Relaxed structures from a DFT study of NH3 adsorbed on Rh(211) precovered with 1.7 (EtCp) per nm²

They can include metastable forms and reference structures, such as a clean host or a free molecule. Learned potentials proposed many of the starting structures, and made any amorphous part.

A slab (C21H30NRh120), relaxed in rev-vdW-DF2 with the first 60 atoms held:
172
Lattice="13.4753 0 0 -2.6951 13.2031 0 0 0 25" pbc="T T F"
Rh 6.738 0 6
Rh -0.27 1.32 6
Rh 6.199 2.641 6
Rh -0.808 3.961 6
Rh 5.66 5.281 6
Rh -1.347 6.601 6
Rh 5.121 7.922 6
Rh -1.887 9.242 6
Rh 4.582 10.562 6
Rh -2.426 11.883 6
Rh 2.156 0.44 6.778
Rh 8.624 1.76 6.778
Rh 1.617 3.081 6.778
Rh 8.085 4.401 6.778
Rh 1.078 5.721 6.778
Rh 7.546 7.042 6.778
Rh 0.539 8.362 6.778
Rh 7.007 9.682 6.778
Rh 0 11.002 6.778
Rh 6.468 12.323 6.778
Rh 11.05 0.88 7.556
Rh 4.043 2.2 7.556
Rh 10.511 3.521 7.556
Rh 3.504 4.841 7.556
Rh 9.972 6.161 7.556
Rh 2.965 7.482 7.556
Rh 9.433 8.802 7.556
Rh 2.426 10.122 7.556
Rh 8.894 11.443 7.556
Rh 1.887 12.763 7.556
Rh 0 0 8.334
Rh 6.468 1.32 8.334
Rh -0.539 2.641 8.334
Rh 5.929 3.961 8.334
Rh -1.078 5.281 8.334
Rh 5.39 6.601 8.334
Rh -1.617 7.922 8.334
Rh 4.851 9.242 8.334
Rh -2.156 10.562 8.334
Rh 4.312 11.883 8.334
Rh 8.894 0.44 9.112
Rh 1.887 1.76 9.112
Rh 8.355 3.081 9.112
Rh 1.347 4.401 9.112
Rh 7.816 5.721 9.112
Rh 0.808 7.042 9.112
Rh 7.277 8.362 9.112
Rh 0.27 9.682 9.112
Rh 6.738 11.002 9.112
Rh -0.269 12.323 9.112
Rh 4.312 0.88 9.89
Rh 10.78 2.2 9.89
Rh 3.773 3.521 9.89
Rh 10.241 4.841 9.89
Rh 3.234 6.161 9.89
Rh 9.702 7.482 9.89
Rh 2.695 8.802 9.89
Rh 9.163 10.122 9.89
Rh 2.156 11.443 9.89
Rh 8.624 12.763 9.89
Rh 6.718 0 10.661
Rh 13.188 1.324 10.663
Rh 6.183 2.64 10.66
Rh 12.656 3.961 10.663
Rh 5.651 5.276 10.66
Rh 12.113 6.597 10.67
Rh 5.102 7.919 10.66
Rh 11.573 9.236 10.653
Rh 4.564 10.558 10.659
Rh 11.031 11.879 10.656
Rh 2.126 0.436 11.399
Rh 8.596 1.767 11.417
Rh 1.601 3.1 11.421
Rh 8.071 4.386 11.417
Rh 1.065 5.712 11.425
Rh 7.525 7.029 11.4
Rh 0.516 8.359 11.426
Rh 6.989 9.677 11.387
Rh -0.023 10.982 11.418
Rh 6.446 12.327 11.394
Rh 11.046 0.9 12.197
Rh 4.038 2.214 12.196
Rh 10.512 3.522 12.194
Rh 3.507 4.846 12.185
Rh 9.979 6.145 12.202
Rh 2.963 7.489 12.21
Rh 9.43 8.799 12.196
Rh 2.425 10.118 12.184
Rh 8.889 11.441 12.191
Rh 1.891 12.753 12.191
Rh 13.456 0.004 13.034
Rh 6.463 1.324 13.034
Rh 12.929 2.647 13.024
Rh 5.923 3.97 13.037
Rh 12.392 5.273 13.03
Rh 5.389 6.613 13.025
Rh 11.856 7.924 13.038
Rh 4.854 9.247 13.043
Rh 11.31 10.561 13.021
Rh 4.316 11.874 13.028
Rh 8.868 0.404 13.677
Rh 1.857 1.725 13.668
Rh 7.783 5.748 13.681
Rh 0.782 7.037 13.671
Rh 7.256 8.374 13.697
Rh 6.719 10.99 13.696
Rh -0.309 12.339 13.676
Rh 8.297 3.074 13.816
Rh 1.299 4.383 13.887
Rh 0.2 9.689 13.85
Rh 4.263 0.872 14.398
Rh 3.245 6.147 14.438
Rh 9.637 7.488 14.405
Rh 2.089 11.451 14.449
Rh 8.555 12.737 14.4
Rh 10.709 2.162 14.482
Rh 3.727 3.474 14.484
Rh 10.167 4.838 14.487
Rh 2.627 8.799 14.464
Rh 9.146 10.12 14.463
C 8.394 3.11 15.966
C 1.25 3.649 15.969
C 1.241 5.081 16.012
C 0.387 9.81 16.007
H 0.369 3.014 16.074
H 5.997 5.521 16.087
H 0.345 5.691 16.134
H 7.35 2.908 16.235
H 5.532 0.549 16.323
C 9.45 2.114 16.255
C 2.617 3.203 16.31
C 9.005 4.426 16.268
H 11.15 7.005 16.338
C 1.436 8.802 16.27
H -0.641 9.617 16.337
C 1.029 11.12 16.287
C 2.595 5.559 16.351
H 10.642 11.048 16.422
H 9.223 1.082 16.531
H 8.405 5.292 16.549
C 2.675 9.474 16.541
N 9.893 10.348 16.468
C 10.665 2.805 16.576
C 10.39 4.251 16.616
C 3.433 4.365 16.551
H 1.187 7.79 16.586
C 2.429 10.924 16.568
H 0.454 12.001 16.581
H 2.816 2.219 16.742
H 10.281 9.467 16.818
H 4.365 11.792 16.771
H 2.74 6.441 16.984
H 3.551 9.028 17.018
H 11.52 2.364 17.094
C 5.619 5.553 17.123
H 9.173 10.678 17.115
H 5.109 6.52 17.25
C 5.638 0.117 17.345
H 5.215 3.424 17.26
H 12.288 4.954 17.288
C 3.38 11.861 17.268
C 4.68 4.379 17.394
C 10.946 6.653 17.372
C 11.223 5.156 17.487
H 9.896 6.886 17.612
H 6.474 5.532 17.817
H 4.675 0.231 17.866
H 6.386 0.726 17.875
H 11.588 7.222 18.063
H 3.533 11.476 18.297
H 4.362 4.407 18.456
H 11.057 4.842 18.537

A slab (C21H30NRh120), relaxed in rev-vdW-DF2 with the first 60 atoms held:
172
Lattice="13.4753 0 0 -2.6951 13.2031 0 0 0 25" pbc="T T F"
Rh 6.738 0 6
Rh -0.27 1.32 6
Rh 6.199 2.641 6
Rh -0.808 3.961 6
Rh 5.66 5.281 6
Rh -1.347 6.601 6
Rh 5.121 7.922 6
Rh -1.887 9.242 6
Rh 4.582 10.562 6
Rh -2.426 11.883 6
Rh 2.156 0.44 6.778
Rh 8.624 1.76 6.778
Rh 1.617 3.081 6.778
Rh 8.085 4.401 6.778
Rh 1.078 5.721 6.778
Rh 7.546 7.042 6.778
Rh 0.539 8.362 6.778
Rh 7.007 9.682 6.778
Rh 0 11.002 6.778
Rh 6.468 12.323 6.778
Rh 11.05 0.88 7.556
Rh 4.043 2.2 7.556
Rh 10.511 3.521 7.556
Rh 3.504 4.841 7.556
Rh 9.972 6.161 7.556
Rh 2.965 7.482 7.556
Rh 9.433 8.802 7.556
Rh 2.426 10.122 7.556
Rh 8.894 11.443 7.556
Rh 1.887 12.763 7.556
Rh 0 0 8.334
Rh 6.468 1.32 8.334
Rh -0.539 2.641 8.334
Rh 5.929 3.961 8.334
Rh -1.078 5.281 8.334
Rh 5.39 6.601 8.334
Rh -1.617 7.922 8.334
Rh 4.851 9.242 8.334
Rh -2.156 10.562 8.334
Rh 4.312 11.883 8.334
Rh 8.894 0.44 9.112
Rh 1.887 1.76 9.112
Rh 8.355 3.081 9.112
Rh 1.347 4.401 9.112
Rh 7.816 5.721 9.112
Rh 0.808 7.042 9.112
Rh 7.277 8.362 9.112
Rh 0.27 9.682 9.112
Rh 6.738 11.002 9.112
Rh -0.269 12.323 9.112
Rh 4.312 0.88 9.89
Rh 10.78 2.2 9.89
Rh 3.773 3.521 9.89
Rh 10.241 4.841 9.89
Rh 3.234 6.161 9.89
Rh 9.702 7.482 9.89
Rh 2.695 8.802 9.89
Rh 9.163 10.122 9.89
Rh 2.156 11.443 9.89
Rh 8.624 12.763 9.89
Rh 11.032 11.873 10.65
Rh 6.718 0.001 10.662
Rh 13.185 1.327 10.658
Rh 6.183 2.639 10.66
Rh 12.656 3.961 10.661
Rh 5.65 5.274 10.661
Rh 12.113 6.597 10.669
Rh 5.102 7.918 10.659
Rh 11.576 9.237 10.652
Rh 4.563 10.56 10.659
Rh 2.124 0.436 11.401
Rh 8.598 1.765 11.421
Rh 1.601 3.101 11.423
Rh 8.071 4.384 11.417
Rh 1.065 5.713 11.425
Rh 7.524 7.026 11.397
Rh 0.516 8.359 11.426
Rh 6.987 9.679 11.387
Rh -0.023 10.982 11.416
Rh 6.447 12.33 11.393
Rh 11.046 0.896 12.219
Rh 4.04 2.215 12.198
Rh 10.512 3.518 12.193
Rh 3.505 4.845 12.184
Rh 9.981 6.14 12.202
Rh 2.965 7.491 12.212
Rh 9.432 8.79 12.177
Rh 2.426 10.119 12.185
Rh 8.888 11.457 12.184
Rh 1.888 12.755 12.19
Rh 13.458 0 12.996
Rh 6.465 1.323 13.034
Rh 12.932 2.65 13.026
Rh 5.924 3.97 13.037
Rh 12.392 5.271 13.028
Rh 5.387 6.61 13.026
Rh 11.853 7.924 13.034
Rh 4.853 9.25 13.037
Rh 11.307 10.557 13.038
Rh 4.316 11.876 13.034
Rh 8.881 0.402 13.684
Rh 1.859 1.725 13.672
Rh 7.787 5.751 13.68
Rh 0.782 7.037 13.671
Rh 7.249 8.368 13.691
Rh 6.725 10.996 13.696
Rh -0.311 12.34 13.677
Rh 8.293 3.073 13.821
Rh 0.198 9.691 13.84
Rh 1.297 4.381 13.891
Rh 4.262 0.872 14.4
Rh 3.245 6.149 14.436
Rh 9.644 7.509 14.413
Rh 9.089 10.091 14.4
Rh 2.086 11.451 14.449
Rh 10.709 2.178 14.482
Rh 3.725 3.475 14.486
Rh 10.165 4.843 14.48
Rh 2.622 8.801 14.466
Rh 8.622 12.725 14.465
H 13.383 0.077 15.945
C 8.4 3.119 15.971
C 1.251 3.671 15.975
C 1.243 5.103 16.015
C 0.364 9.817 16
H 0.365 3.044 16.086
H 5.994 5.55 16.086
H 0.346 5.713 16.136
H 7.359 2.908 16.246
H 5.52 0.549 16.327
C 9.467 2.134 16.259
C 2.618 3.223 16.315
C 8.999 4.443 16.262
H 11.219 7.03 16.271
C 1.409 8.807 16.266
H -0.675 9.633 16.301
C 1.009 11.124 16.28
N 9.806 12.854 16.262
C 2.597 5.579 16.353
H 9.248 1.103 16.543
H 8.392 5.306 16.538
C 2.649 9.474 16.544
C 10.676 2.844 16.572
C 10.386 4.287 16.609
C 3.434 4.386 16.554
H 1.157 7.794 16.576
C 2.406 10.925 16.57
H 10.014 11.918 16.623
H 0.435 12.006 16.571
H 2.818 2.242 16.753
H 4.343 11.788 16.792
H 12.091 0.221 17.006
H 2.745 6.465 16.981
H 3.521 9.026 17.027
H 11.537 2.434 17.108
C 5.619 5.578 17.124
H 5.221 3.447 17.255
H 12.276 4.982 17.305
H 5.107 6.543 17.255
C 10.961 6.704 17.3
C 3.354 11.86 17.279
C 5.614 0.117 17.35
C 4.684 4.4 17.393
C 11.21 5.208 17.471
H 9.907 6.966 17.485
H 6.475 5.558 17.815
H 4.647 0.234 17.862
H 6.358 0.724 17.888
H 11.577 7.289 18
H 3.496 11.475 18.309
H 4.368 4.424 18.456
H 11.012 4.93 18.526

A slab (C21H30NRh120), relaxed in rev-vdW-DF2 with the first 60 atoms held:
172
Lattice="13.4753 0 0 -2.6951 13.2031 0 0 0 25" pbc="T T F"
Rh 6.738 0 6
Rh -0.27 1.32 6
Rh 6.199 2.641 6
Rh -0.808 3.961 6
Rh 5.66 5.281 6
Rh -1.347 6.601 6
Rh 5.121 7.922 6
Rh -1.887 9.242 6
Rh 4.582 10.562 6
Rh -2.426 11.883 6
Rh 2.156 0.44 6.778
Rh 8.624 1.76 6.778
Rh 1.617 3.081 6.778
Rh 8.085 4.401 6.778
Rh 1.078 5.721 6.778
Rh 7.546 7.042 6.778
Rh 0.539 8.362 6.778
Rh 7.007 9.682 6.778
Rh 0 11.002 6.778
Rh 6.468 12.323 6.778
Rh 11.05 0.88 7.556
Rh 4.043 2.2 7.556
Rh 10.511 3.521 7.556
Rh 3.504 4.841 7.556
Rh 9.972 6.161 7.556
Rh 2.965 7.482 7.556
Rh 9.433 8.802 7.556
Rh 2.426 10.122 7.556
Rh 8.894 11.443 7.556
Rh 1.887 12.763 7.556
Rh 0 0 8.334
Rh 6.468 1.32 8.334
Rh -0.539 2.641 8.334
Rh 5.929 3.961 8.334
Rh -1.078 5.281 8.334
Rh 5.39 6.601 8.334
Rh -1.617 7.922 8.334
Rh 4.851 9.242 8.334
Rh -2.156 10.562 8.334
Rh 4.312 11.883 8.334
Rh 8.894 0.44 9.112
Rh 1.887 1.76 9.112
Rh 8.355 3.081 9.112
Rh 1.347 4.401 9.112
Rh 7.816 5.721 9.112
Rh 0.808 7.042 9.112
Rh 7.277 8.362 9.112
Rh 0.27 9.682 9.112
Rh 6.738 11.002 9.112
Rh -0.269 12.323 9.112
Rh 4.312 0.88 9.89
Rh 10.78 2.2 9.89
Rh 3.773 3.521 9.89
Rh 10.241 4.841 9.89
Rh 3.234 6.161 9.89
Rh 9.702 7.482 9.89
Rh 2.695 8.802 9.89
Rh 9.163 10.122 9.89
Rh 2.156 11.443 9.89
Rh 8.624 12.763 9.89
Rh 13.195 1.318 10.65
Rh 6.181 2.64 10.662
Rh 12.65 3.963 10.661
Rh 5.644 5.279 10.662
Rh 12.118 6.6 10.66
Rh 5.11 7.915 10.66
Rh 11.574 9.237 10.667
Rh 4.563 10.559 10.657
Rh 11.037 11.881 10.65
Rh 4.026 13.2 10.659
Rh 2.133 0.423 11.41
Rh 8.6 1.756 11.413
Rh 1.588 3.079 11.399
Rh 8.058 4.404 11.418
Rh 1.063 5.742 11.42
Rh 7.531 7.024 11.416
Rh 0.528 8.354 11.424
Rh 6.985 9.666 11.392
Rh -0.022 10.997 11.42
Rh 6.445 12.325 11.401
Rh 11.027 0.887 12.18
Rh 4.043 2.193 12.195
Rh 10.504 3.543 12.196
Rh 3.501 4.856 12.2
Rh 9.974 6.161 12.192
Rh 2.967 7.488 12.186
Rh 9.441 8.779 12.201
Rh 2.422 10.136 12.222
Rh 8.893 11.428 12.171
Rh 1.884 12.762 12.193
Rh 13.458 -0.001 13.027
Rh 6.451 1.319 13.016
Rh 12.914 2.641 13.027
Rh 5.928 3.966 13.038
Rh 12.391 5.288 13.022
Rh 5.387 6.611 13.037
Rh 11.854 7.912 13.026
Rh 4.851 9.248 13.026
Rh 11.311 10.561 13.029
Rh 4.302 11.874 13.01
Rh 1.839 1.78 13.668
Rh 8.341 3.049 13.677
Rh 1.317 4.37 13.667
Rh 7.252 8.391 13.682
Rh 0.241 9.676 13.668
Rh 6.729 10.998 13.681
Rh 8.862 0.416 13.789
Rh 7.76 5.715 13.82
Rh -0.342 12.32 13.794
Rh 0.76 7.023 13.886
Rh 10.754 2.167 14.408
Rh 3.723 3.515 14.401
Rh 2.703 8.792 14.441
Rh 9.114 10.151 14.414
Rh 8.596 12.75 14.406
Rh 4.215 0.893 14.478
Rh 10.175 4.804 14.484
Rh 3.188 6.118 14.484
Rh 9.635 7.48 14.481
Rh 2.074 11.451 14.498
H 4.444 13.116 15.705
N 8.14 0.138 15.787
C -0.299 12.391 15.936
C 7.866 5.764 15.969
C 0.714 6.293 15.97
C 0.69 7.725 16.01
H -0.16 5.649 16.076
H 5.439 8.221 16.084
H -0.212 8.325 16.131
C 2.951 0.528 16.222
H 6.823 5.563 16.243
C 0.79 11.442 16.25
H -1.338 12.157 16.199
H 5.936 12.553 16.223
C 8.923 4.769 16.259
C 2.085 5.861 16.312
C 8.48 7.08 16.267
H 10.772 9.623 16.258
H 8.27 0.982 16.351
C 2.039 8.216 16.351
H 2.308 1.379 16.457
H 4.602 3.267 16.47
H 8.695 3.742 16.548
H 7.882 7.947 16.549
C 4.333 0.419 16.612
C 10.139 5.459 16.578
C 9.865 6.905 16.614
C 2.889 7.032 16.552
H 0.583 10.422 16.57
C 1.972 12.183 16.589
H 2.289 4.882 16.751
H 2.175 9.101 16.982
H 10.994 5.018 17.095
C 5.065 8.244 17.122
H 6.15 1.413 17.182
H 2.819 11.778 17.15
H 4.686 6.111 17.25
H 11.761 7.559 17.332
H 4.541 9.204 17.254
C 10.491 9.316 17.285
C 4.139 7.059 17.39
H 9.441 9.607 17.45
C 5.088 1.395 17.481
C 4.553 2.823 17.493
C 10.699 7.816 17.477
H 3.509 2.866 17.837
H 5.921 8.232 17.812
H 11.108 9.894 17.991
H 5.156 3.466 18.151
H 5.078 0.998 18.516
H 3.824 7.078 18.454
H 10.477 7.555 18.532
